Computed values

crystal, case, functional, remark, "activation energy of the reaction from the adsorbed state, from the local Arrhenius slope at 250 °C [eV]", "log10 of the surface reaction rate constant relative to the adsorbed state, k in s⁻¹, T = 250 °C", common logarithm of the rate coefficient for the reverse process (per second) at 250 °C, log10 of the reaction probability per surface collision at 250 °C
amorphous SiO2 with 4.1 OH per nm², "reaction O-H* + Hf(NMe2)4 → O-Hf(NMe2)3* + HNMe2 (Hf(NMe2)4 = tetrakis(dimethylamido)hafnium) at a full inhibitor layer of (3-aminopropyl)triethoxysilane (bound by APTES + H* → SiC7H18NO2* + C2H6O; 1.4 per nm²), 1.45 nm² cell, gas at 10 Pa", transition-state theory on optB88-vdW//r2SCAN+rVV10, "not checked against measurements; from a constrained structure, not a true saddle; one patch of a glass that a learned potential made; the slab has a lower form; with estimated vibrations", 0.39, 8.9, 9.9, -2.0